formula  case  theory  remark  E<sub>VBM</sub> − E<sub>vac</sub> (top-side vacuum, k at 0.24 of Γ→K) [eV]  contribution of layer 1 from the bottom to the valence band maximum [%]  contribution of layer 2 from the bottom to the valence band maximum [%]  E<sub>C</sub> − E<sub>vac</sub> (vacuum above, CBM at k = Γ + 0.48(M − Γ)) [eV]  fraction of the CBM state localized on layer 1 from the bottom [%]  fraction of the CBM state localized on layer 2 from the bottom [%]
bilayer of GaSe-type GaInS2 (S-Ga-In-S from the bottom) on PtSe2 in AbC BccB stacking  sites labeled bottom to top, uppercase for anions and lowercase for cations, strained to the same lattice parameter  rev-vdW-DF2 with spin-orbit coupling  not checked against measurements  -5.993  84  16  -4.853  94  6